Calculated properties

* thermally activated ALD of MoSi2 on the silicon-terminated (10-11) plane of its hexagonal form, dosing MoBr4 and then SiH3CH3, doses: 10 Pa for 2 s then 100 Pa for 10 s, with 5 s purges: a mean-field microkinetic model on RPBE//rev-vdW-DF2 (worse than guessing on published processes) (remark: this model missed its lab check; growth from the precursor alone may be false; some by-products' volatility is assumed; saturation is unsure, as dense layers rebuild the surface; etching, with solid C favoured; that may be false, as this functional puts deposition too far uphill; etching may be this functional's error) net Mo deposition per ALD cycle at 400 °C -0.55 atoms/nm², net Si deposition per ALD cycle at 400 °C -1.1 atoms/nm²
* thermal ALD of Mo on Mo(321) from MoO2(acac)2, then O3, then H2, doses: 10 Pa for 2 s then 100 Pa for 10 s then 100 Pa for 10 s, with 5 s purges, acac: acetylacetonate: a mean-field microkinetic model on r2SCAN+rVV10//rev-vdW-DF2 (worse than guessing on published processes) (remark: this model missed its lab check; every site acts as a step edge in the model; the precursor already loosens a ligand as it lands; the model has no sink for the precursor's carbon, so any that stays limits growth; saturation is unsure, as dense layers rebuild the surface; no growth of Mo, with solid MoO2 favoured; that may be false, as this functional puts deposition too far uphill) net Mo deposition per ALD cycle at 100 °C 0.00 atoms/nm², net Mo deposition per ALD cycle at 200 °C 0.00 atoms/nm², net Mo deposition per ALD cycle at 300 °C 0.00 atoms/nm², net Mo deposition per ALD cycle at 400 °C 0.00 atoms/nm²